Calculated properties

PBEsol ΔSCF on r2SCAN+rVV10 geometries run on bare, unpassivated (10-10) AlN, surface N atom (bonded to H and 3 Al; level with the adsorbate-free surface's top heavy atom) beside reacted AsH3 (split into AsH2 (on Al) and H (on N)), surface coverage 1.08 nm⁻² (remark: its lab check passed, but had no case like this; other products may be lower) finished: N 1s core ionization energy (relative to the vacuum level of the surface with no adsorbate, calibrated using one experimental peak) = 402.91 eV, N 1s binding energy shift relative to the substrate peak = 1.55 eV
harmonic transition-state theory on RPBE//rev-vdW-DF2 run on AlH(CH₃)₂Cl(a) → AlH(CH₃)₂(a) + Cl(a) on the Al-terminated (100) face of NiAl finished: log10 kb (s⁻¹ per site, unit coverages) at 300 °C = 7.2
ωB97X-D3(BJ) run on gas-phase abstraction Sc(Me-amd)Cp2 + OH → Sc(CH3NC(CH3)NCH2)Cp2 + H2O, Me-amd: N,N'-dimethylacetamidinate finished: ΔSr(T = 298 K, P = 1 bar) = -2.5 J/(mol K), zero-point vibrational energy contribution to the heat of reaction = -1.3 kJ/mol
DD-PBE0 on HSE06 geometries run on alpha-quartz SiO₂ [P3₂21], complex formed by Ga on the Si site and Cu in an interstitial position, charge +1, spin 1/2, about C1 symmetry, nucleus: Si with 4 O at 1.59 to 1.64 Å, 2.82 Å from the atom with the most spin (remark: the isotropic part lacks core polarization) finished: isotropic ²⁹Si hyperfine parameter A_iso = 1.72 MHz, anisotropic ²⁹Si hyperfine constant b (A∥ = a + 2b) = 0.50 MHz
PBEsol on HSE06 geometries run on zincblende Si₀.₅Ge₀.₅ [F-43m], S on the Si site, an ordered alloy, charge +1, spin 1/2, about Td symmetry, nucleus: Ge with 4 Si at 2.40 to 2.41 Å, 3.83 Å from the atom with the most spin, mean of 12 alike (remark: the isotropic part lacks core polarization) finished: isotropic ⁷³Ge hyperfine constant = -7.41 MHz, b(⁷³Ge) (hyperfine tensor with A∥ = a + 2b) = -0.29 MHz
TASK on r2SCAN geometries run on c-BN:O (F-43m) with O_N on 3.12% of N sites, 2.7×10²¹ cm⁻³, neutral dopants in a periodic supercell, undoped r2SCAN lattice parameters, without SOC (remark: not checked against measurements; the mass is rough, as the band is strongly mixed) finished: v_doped/v_undoped (band velocity at the Fermi surface, supercell folding corrected) = 0.97
harmonic transition-state theory on optB88-vdW//rev-vdW-DF2 run on ligand dissociation step on Rh(100) (BH₂OC(CF₃)(CHC(CF₃)(O))* → hfac* + BH₂*), hfac: hexafluoroacetylacetonate (remark: the same calculation in rev-vdW-DF2 missed its lab check on barriers; a lower, chelated state may have been missed) finished: log10 k_fwd (s⁻¹) at 200 °C = 6.1, log10 k_fwd (s⁻¹) at 300 °C = 7.3, log10 k_fwd (s⁻¹) at 400 °C = 8.1
r2SCAN+rVV10 run on SnS-type SiSe monolayer, lowest-energy 2×2 search result, polar form's cell, space group P1 (remark: not checked against measurements; the gap closes away from the polar form, so it's sensitive to the k-mesh; the gap closes, so it's sensitive to the k-mesh; only roughly relaxed, and may have returned to the polar or another known form) finished: total energy with respect to the polar structure = -729.00 meV per 4-atom cell
B3LYP-D4/C-PCM run on TS2 for Si–N bond cleavage in Si(NH₂)₂(OH)–N(SiH₃)₂ (silicon nitride cluster model) by H₂PO₄⁻ in water, 3 further explicit waters, etchant at 1 mol/L, associative path; at this point: H transfer finished: Si–N_LG distance (LG: leaving group) = 1.764 angstrom, absolute value of the imaginary frequency = 704 cm^-1
r²SCAN run on non-crystalline In-Zn oxide of metal composition In:Zn = 1:2, In atom (bonded to 5 O; 3.84 Å from the defect) at two interstitial H from a split H2 (charge 0; as one H on metal and a hydroxyl; the metals nearest to either H are Zn at 1.6 Å, Zn at 2.4 Å, Zn at 2.4 Å, Zn at 2.5 Å and In at 2.6 Å) (remark: such values missed their lab check, which had only other elements; a learned potential made the glass) finished: C_Q (e²qQ/h) of ¹¹⁵In = 228 MHz, quadrupolar asymmetry parameter ηQ = 0.50
r²SCAN run on polar orthorhombic (Pca21) Hf0.5Zr0.5O2 with Sr on 6.25% of the cation sites and compensating vacancies on 3.12% of the O sites, (001) film at +2% biaxial strain, one quasi-random Hf15Zr15Sr2O62 cell, single domain, axis 1 the long one and 3 along the polarization as counted from fluorite (remark: not checked against measurements) finished: elastic tensor component C44 = 76 GPa, elastic tensor component C55 = 48 GPa, elastic tensor component C66 = 76 GPa
r2SCAN+rVV10 with PBEsol's Born charges and ε∞ run on zinc-doped TiO₂ in the rutile phase (1 Zn replacing Ti, 1 Zn interstitial, 16-f.u. cell), single-domain Cm phase, lowest-energy configuration sampled, clamped at its stress-free lattice, 0 K, parent rutile axes ordered a ≤ b (remark: this method missed its lab check; the rutile cell can't hold a distortion that may lower it; undoped rutile TiO2 comes out much too soft) finished: dielectric constant along c between fields of ±1 MV/cm = 138, induced polarization along c at 1 MV/cm = 12.12 μC cm⁻², ESD at 1 MV/cm along c = 5.92 J/cm³